* trigonal PdAuIn2 (space group P-3m1): OFR2 formation energy per atom -0.4 eV/atom
* orthorhombic YTeBr (space group Pmmn): LDA bulk modulus B 28 GPa
* K5AuO2S (space group P4/mmm): HSE03+SOC electron effective mass m* 0.90 m_e
* RhAl (space group R-3m): PBEsol mean atomic volume 13 Å3/atom
* rhombohedral In2Ga3As2Sb3 (space group R3m): r²SCAN+SOC mean atomic volume 29 Å3/atom
* face-centered cubic Ag, uniaxially strained by -2% along [110]: PET-MAD-S 1.6 (machine-learned potential) energy relative to the unstrained structure 2.115 meV per atom, σ_uniaxial (tensile > 0) -1.984 GPa
* rhombohedral Ba2BiSbO6: PBEsol min. optical phonon freq. at Γ (imag. as negative) 19.86 cm-1
* In2Ga4PAs5 (space group Pmm2): HSE06 formation energy per atom -0.4 eV/atom
* tetragonal BaMgGa3 (space group I-4m2): HISS (remark: without LO-TO splitting) top zone-centre optical mode 232 cm-1
* BaAlInSe2Te2 (space group Ama2): PET-MAD-S 1.6 (machine-learned potential) bulk modulus B 24 GPa
* tetragonal Ba2GaO3Cl (space group P4/nmm), at the lattice parameters of Ba2ScO3Cl: PBEsol calculated bandgap energy 1.7 eV
* VNi (space group P4/mmm): PET-OMat-S (machine-learned potential) bulk modulus B 193 GPa
* HfRuIrAl (space group F-43m), -1% uniaxial strain along [111]: PBEsol mean atomic volume 15 Å3/atom
* cubic W3Ti (space group Fm-3m): HSE06 (remark: doubtful) density of states within about 0.2 eV of the Fermi energy 0.683 states/eV per atom
* hexagonal Cd5Ag (space group P-6m2): r2SCAN ħω_p (directional average) 7.035 eV, intraband plasma frequency ω_p (E ∥ ab) 7.075 eV, Drude plasma frequency for light polarized along c 6.956 eV, direction-averaged ρλ 14.11 10⁻¹⁶ Ω m², in-plane ρλ product 13.19 10⁻¹⁶ Ω m², ρ_0 × λ (∥ c) 16.39 10⁻¹⁶ Ω m²
* Cu4PtAl5 (space group P4/mmm): r2SCAN density of states within about 0.2 eV of the Fermi energy 0.242 states/eV per atom